DFT results

| Compound | Symmetry | System | Method | Remark | Electron affinity [eV] | measured |
|---|---|---|---|---|---|---|
| elpasolite Cs₂NaBiF₆(1 1 1) surface | - | outermost layer a half layer of Na, subsurface CsF₃, from the bulk band edges | DFT-HSE06 | - | -0.45 | - |
| CuNb₁₃O₃₃(0 0 1) surface | #12 | outermost layer a half layer of NbO, subsurface O, from the bulk band edges | DFT-HSE06 | - | 5.48 | - |
| Hf2Pd2InBi | I-42d | (101) surface, ending in Pd over HfBi, Pd and HfIn, from the bulk band edges | DFT-r2SCAN | - | 3.70 | - |
| PbFCl-type NdSeF(1 0 1) surface | - | outermost layer Nd, subsurface F, from the bulk band edges | DFT-r2SCAN | 4f levels left out | 3.55 | - |
| Cs₂RbBiF₆(1 0 0) surface | #225 | outermost layer RbBiF₄, subsurface F, from the bulk band edges | DFT-HSE06 | - | -1.10 | - |
| ZnBeS₂(1 1 0) surface | #33 | outermost layer Zn, subsurface S, from the bulk band edges | DFT-r2SCAN | - | 2.43 | - |
| Fe(BF4)F | C2/c | (100) surface, ending in F over F and FeBF, from the bulk band edges | DFT-HSE06 | - | 2.39 | - |
| post-perovskite MgGeO₃(0 2 1) surface | - | outermost layer a half layer of Ge, subsurface O, from the bulk band edges | DFT-r2SCAN | - | 3.73 | - |
| triclinic La₂W₂O₉(0 0 1) surface | - | outermost layer O, subsurface O and O, from the bulk band edges | DFT-HSE06 | - | 3.68 | - |
| Cu₂O(1 0 1) surface | #141 | outermost layer Cu, subsurface Cu and O, from the bulk band edges | DFT-r2SCAN | - | 4.57 | Cu2O (Pn-3m): electron affinity = 3.1 eV (approximate value) |
| PtIn₆Ga₂O₈(1 1 0) surface | #225 | outermost layer a half layer of In, subsurface 2 O, from the bulk band edges | DFT-HSE06 | - | 3.31 | - |
| perovskite SrTaO₂N(1 0 1) surface | #140 | outermost layer a half layer of SrN, subsurface O, from the bulk band edges | DFT-HSE06 | - | 3.50 | - |
| Er(OH)₃(10-10) surface | #176 | outermost layer O, subsurface 2 H, from the bulk band edges | DFT-r2SCAN | 4f levels left out | 1.42 | - |
| SrW₂O₆(0 2 1) surface | #12 | outermost layer O, subsurface O and W, from the bulk band edges | r2SCAN+U | - | 3.15 | - |
| RbYO₂(0001) surface | #166 | outermost layer a half layer of Rb, subsurface O, from the bulk band edges | DFT-HSE06 | The ionisation energy lies outside the usual range, so it may be wrong | -2.95 | - |
| Ga2VMoO6 | C2/c | (110) surface, ending in O over V, from the bulk band edges | r2SCAN+U | - | 4.08 | - |